Q: What does DFT (r2SCAN) give for orthorhombic ordered Mg0.2Cd0.8S0.2Se0.8 (#44) (remark: without LO-TO splitting)?
A: The highest Γ-point phonon frequency is 323 1/cm.

Task: estimate the DFT (r2SCAN) result for rhombohedral ordered Mg0.4Hg0.2Zn0.4Se (#160) (under uniaxial strain of +3% in the [11-20] direction) (remark: without LO-TO splitting).
Answer: highest Γ-point phonon frequency 322 1/cm